DFT results

formula, space group, system, measured, method, remark, result
Al₂PdRhFe₂Hf₂, #115, -, -, HSE06, -, computed E_g 0.00 eV
H₆InGaN₂F₆, #8, biaxially strained by +2% in the (001) plane, -, r²SCAN, -, m_e* 0.55 m₀
ZrHf3Se8, R-3m, -, -, SevenNet-l3i5 (machine-learned potential), doubtful: it includes the strain energy of another functional's geometry, formation enthalpy -1.33 eV atom⁻¹
stibnite-type bismuth sulfide, -, biaxially strained by -1.5% in the (100) plane, "unstrained Bi2S3 (orthorhombic, Pnma): band gap = 1.25 eV", LDA, -, computed E_g 1.26 eV
In₅Au₃Ag₃Cu, #156, -, -, HSE06, -, volume 22.0 Å3/atom
ZrUCsTe₅, #51, "+0.75% shear, axes [001] and [010]", -, HSE06, -, "near-Fermi-level density of states (DOS, window half-width ≈ 0.4 eV) 0.234 states/eV per atom; spin polarization near E_F 9.56 %; max. atomic spin moment m_s 1.996 μB"
LuNi3Si2, P6/mmm, +1% biaxial strain in the (0001) plane, -, PBEsol, -, volume 13.4 Å3/atom
ZnMgGeO₄, #8, at the lattice parameters of MgZnHfO₄, -, PBEsol, "doubtful: a control may not isolate what it is meant to, or may not be quite as described", strong-absorption onset (α = 10 μm⁻¹) 3.010 eV; reflectance at 589 nm 14.39 %; RI at 589 nm 2.194; extinction coefficient at 589 nm 0.224; RI at 193 nm 2.011; extinction coefficient at 193 nm 0.820
Ge₄SiC₃, #25, -, -, r2SCAN+rVV10, -, volume 17.4 Å3/atom
double perovskite tricalcium tungstate, -, -, -, Hartree-Fock, -, computed direct band gap 13.09 eV
In₃Pu, #123, biaxially strained by +0.8% in the (001) plane, -, PBEsol, not the ground state, computed E_g 0.00 eV
Pt₃TcO₆, #65, biaxially strained by -1.5% in the (010) plane, -, vdW-DF3-opt1, -, volume 11.2 Å3/atom